Computed values

formula & space group & case & functional & remark & result \\
\hline
ZrV$_{15}$C$_8$S$_8$ & P3m1 & - & r2SCAN & - & unit-cell parameter a 6.302 Å; lattice parameter c 10.74 Å \\
YCo9Si2 & I41/amd & As substituting for Si, 1 in 4 & r2SCAN & - & unit-cell parameter a 9.611 Å; lattice parameter c 6.400 Å; mean dopant–neighbour distance over the 10 closest atoms 2.445 Å; lattice volume change on a per-atom basis 0.897 % \\
MgLaPd$_2$Zn & I$\bar{4}$m2 & - & r2SCAN & - & unit-cell parameter a 4.073 Å; lattice parameter c 12.21 Å; mass density 7.240 g/cc; mean nearest-neighbour distance 2.753 Å; shortest nearest-neighbor distance 2.644 Å \\
Pb$_8$S$_3$SeTe$_4$ & R$\bar{3}$m & - & r2SCAN & - & unit-cell parameter a 8.880 Å; lattice parameter c 21.72 Å \\
ferroelectric orthorhombic HfO$_2$ & - & - & r2SCAN & - & unit-cell parameter a 5.247 Å; unit-cell edge length b 5.030 Å; lattice parameter c 5.059 Å \\
In$_5$N$_2$As$_2$Sb & R3m & - & r2SCAN & - & unit-cell parameter a 4.040 Å; lattice parameter c 51.08 Å; mass density 6.029 g/cc; mean nearest-neighbour distance 2.382 Å; shortest nearest-neighbor distance 2.137 Å \\
FeCo$_2$Ni & R3m & gallium dopant on a nickel site, with 25% gallium & PBEsol & - & unit-cell parameter a 2.465 Å; lattice parameter c 24.43 Å; mean dopant–neighbour distance over the 12 closest atoms 2.496 Å; lattice volume change on a per-atom basis 1.135 % \\
Y$_3$Ag$_2$Al & P4/mmm & - & r2SCAN & - & unit-cell parameter a 3.599 Å; lattice parameter c 10.99 Å; mass density 5.942 g/cc; mean nearest-neighbour distance 3.124 Å; shortest nearest-neighbor distance 3.112 Å \\
β-MgMoO$_4$ & - & vanadium dopant on a molybdenum site (site 2 of 2), sublattice concentration 1/4 & HSE06 & - & unit-cell parameter a 10.19 Å; unit-cell edge length b 9.356 Å; lattice parameter c 6.970 Å; mean dopant–neighbour distance over the 4 closest atoms 1.704 Å; lattice volume change on a per-atom basis -1.030 % \\
BaMoO4 & C2/c & Ca substituting for Mo, 1 in 4 & r2SCAN & - & unit-cell parameter a 8.199 Å; unit-cell edge length b 12.74 Å; lattice parameter c 5.919 Å; mean dopant–neighbour distance over the 4 closest atoms 2.272 Å; lattice volume change on a per-atom basis 2.411 % \\
Zr$_5$Pb$_3$Sn & P6$_3$/mcm & - & r2SCAN & - & unit-cell parameter a 8.922 Å; lattice parameter c 6.028 Å \\
BeHg2Te3 & P1 & Al substituting for Hg (site 2 of 4), 1 in 8 & r2SCAN & - & unit-cell parameter a 4.401 Å; unit-cell edge length b 7.725 Å; lattice parameter c 11.70 Å; mean dopant–neighbour distance over the 4 closest atoms 2.681 Å; lattice volume change on a per-atom basis -0.642 % \\
V$_3$As$_2$ & P4/m & bismuth dopant on an arsenic site (8-fold site), sublattice concentration 1/16 & r2SCAN & doubtful & unit-cell parameter a 9.542 Å; lattice parameter c 3.375 Å; mean dopant–neighbour distance over the 8 closest atoms 2.777 Å; lattice volume change on a per-atom basis 1.928 % \\
K$_2$NiBr$_5$ & P4/mmm & - & r2SCAN & - & unit-cell parameter a 7.126 Å; lattice parameter c 5.029 Å \\
PuCo$_2$Si$_2$ & Fmmm & platinum dopant on a cobalt site, sublattice concentration 1/12 & PBEsol & - & unit-cell parameter a 5.406 Å; unit-cell edge length b 5.417 Å; lattice parameter c 9.816 Å; mean dopant–neighbour distance over the 4 closest atoms 2.377 Å; lattice volume change on a per-atom basis 1.451 % \\
Co$_2$NiAl$_5$ & R$\bar{3}$m & mercury dopant on an aluminum site (site 3 of 3), with 5% mercury & r2SCAN & - & unit-cell parameter a 2.728 Å; lattice parameter c 51.93 Å; mean dopant–neighbour distance over the 12 closest atoms 2.836 Å; lattice volume change on a per-atom basis 1.606 % \\